rev-vdW-DF2//r2SCAN+rVV10 predicts that the reaction Si-H* + Ti(C5Me5)(OMe)3 → Si-Ti(C5Me5)(OMe)2* + MeOH (ligand exchange on a hydrogen-ended surface) on Si(100)-(2×1), with one H on each dimer atom (1.18 nm² cell) (remark: not checked against measurements) has an adsorption energy before reaction (negative if bound) of -0.71 eV, a reaction energy (from the separated reactants to the separated products) of 0.55 eV, a reaction energy (from the separated reactants to the separated products, at the best site found) of 0.31 eV, a reaction energy (from the separated reactants to the adsorbed products, before desorption) of 0.41 eV and a desorption energy of the gaseous product of 0.14 eV.

r2SCAN+rVV10 gives the reaction O-WCl4* + Si2H6 → O-WHCl3* + SiH2(SiH3)Cl (ligand swap with a co-reactant; following O-H* + WCl5 → O-WCl4* + HCl; the grafted W is bonded to one O and one OH of the surface) on α-cristobalite SiO2(101) surface with a single-silanol density of 4.9 nm⁻² (cell cross-section 1.63 nm² parallel to the surface) (remark: not checked against measurements; the reference surface relaxed to a lower form) an adsorption energy before reaction (negative if bound) of -0.36 eV, a reaction energy (from the separated reactants to the separated products) of 0.43 eV, a reaction energy (from the separated reactants to the separated products, at the best site found) of 0.35 eV, a reaction energy (from the separated reactants to the adsorbed products, before desorption) of -0.15 eV and a desorption energy of the gaseous product of 0.57 eV.

rev-vdW-DF2//r2SCAN+rVV10 gives the reaction C2H2(g) → C2H2* (addition to dangling bonds; one C atom bonds to the bare site) at a bare C atom on otherwise H-terminated C(110) diamond surface (next to one H-capped C atom, supercell area 1.07 nm²) (remark: not checked against measurements) an adsorption energy before reaction (negative if bound) of -0.24 eV and a reaction energy (from the separated reactants to the product) of -0.42 eV.

HSE06-D3(BJ)//r2SCAN+rVV10 predicts that the ligand transfer F* + CH3COOH → CH3COO* + HF, which hands CH3COO to a top Zn atom (originally bonded to 4 F and 1 O) on fluorinated wurtzite ZnO(10-10), with 11.9 F per nm² (1.34 nm² cell) (remark: not checked against measurements; the surface is metastable, as it has a lower form) has an adsorption energy before reaction (negative if bound) of -1.10 eV, a reaction energy (from the separated reactants to the separated products) of -0.26 eV, a reaction energy (from the separated reactants to the adsorbed products, before desorption) of -0.69 eV, a desorption energy of the gaseous product of 0.43 eV and a reaction energy (from the separated reactants to the separated products, in the surface's lowest form found) of -0.38 eV.

rev-vdW-DF2//r2SCAN+rVV10 gives the ligand transfer O* + BBr3 → O-BBr2* + Br*, which hands Br to a top Zr atom (originally bonded to 6 O) on ZrO2(-111) (monoclinic phase, bare surface) (simulation cell with a 1.33 nm² cross-section parallel to the surface) (remark: not checked against measurements) an adsorption energy before reaction (negative if bound) of -2.75 eV.

RPBE//r2SCAN+rVV10 predicts that the reaction SiCl2(g) + H* → SiHCl2* (insertion in a surface bond) at a surface Ge atom on H-covered Ge(111) (cell cross-section 1.25 nm² parallel to the surface) (remark: not checked against measurements) has an adsorption energy before reaction (negative if bound) of 0.02 eV and a reaction energy (from the separated reactants to the product) of -1.25 eV.

ωB97M-V//r2SCAN+rVV10 gives the reaction O-H* + SiMe3(NHSiMe3) → O-SiMe3* + SiMe3(NH2) (first ligand exchange) on hydroxylated m-HfO2(-111) with 2.3 terminal and 2.3 bridging OH groups per nm² (cell cross-section 1.31 nm² parallel to the surface) (remark: not checked against measurements; a more strongly bound state lies off this path) an adsorption energy before reaction (negative if bound) of -1.29 eV.

ωB97M-V//r2SCAN+rVV10 gives the reaction MoO2Cl2 → MoO2Cl* + Cl* (dissociative adsorption) on anatase-TiO2 (101) surface without adsorbates (cell cross-section 1.16 nm² parallel to the surface) (remark: not checked against measurements) an adsorption energy before reaction (negative if bound) of -1.35 eV.

rev-vdW-DF2//r2SCAN+rVV10 predicts that the reaction H2(g) → H* + H* (dissociative adsorption) at the two atoms of one dimer (bare As and bare As) on clean AlAs(001) with the c(4×4)β reconstruction (dimer at the centre of its block, simulation cell of 1.28 nm²) (remark: not checked against measurements) has an adsorption energy before reaction (negative if bound) of -0.03 eV.

rev-vdW-DF2//r2SCAN+rVV10 predicts that the reaction O-Zr(C5H5)(NMe2)2* + H2O → O-Zr(C5H5)(NMe2)(OH)* + HNMe2 (co-reactant's ligand exchange; following O-H* + ZrCp(NMe2)3 → O-Zr(C5H5)(NMe2)2* + HNMe2; the grafted Zr is bonded to one O of the surface; one surface proton has also moved) on amorphous Ta2O5 with 4.7 OH per nm² (1.27 nm² cell) (remark: not checked against measurements; one patch of a glass that a learned potential made; the starting surface has a lower form) has an adsorption energy before reaction (negative if bound) of -0.86 eV and a reaction energy (from the separated reactants to the separated products, at the best site found) of -0.49 eV.

HSE06-D3(BJ)//r2SCAN+rVV10 gives the reaction N-AlEt2* + N2H4 → N-AlEt(NHNH2)* + C2H6 (co-reactant's ligand exchange; following N-H* + AlEt3 → N-AlEt2* + C2H6; the grafted Al is bonded to one N and two NH2 of the surface) on β-Si3N4(0001) with 6.0 NH2 and 6.0 NH per nm² (1.50 nm² cell) (remark: not checked against measurements) an adsorption energy before reaction (negative if bound) of -0.51 eV, a reaction energy (from the separated reactants to the separated products) of -0.87 eV, a reaction energy (from the separated reactants to the separated products, at the best site found) of -1.41 eV, a reaction energy (from the separated reactants to the adsorbed products, before desorption) of -1.12 eV and a desorption energy of the gaseous product of 0.25 eV.

HSE06-D3(BJ)//r2SCAN+rVV10 predicts that the etch step CHF3(g) → CHF2 (on 1 La and 1 O) + F (on 3 La), with the surface's La-O formed (CHF3 breaking its C-F bond) on bare hex-La2O3(0001) (computational cell spanning 1.20 nm² in the surface plane) (remark: not checked against measurements) has an adsorption energy before reaction (negative if bound) of -0.35 eV and a reaction energy (from the separated reactants to the product) of -1.95 eV.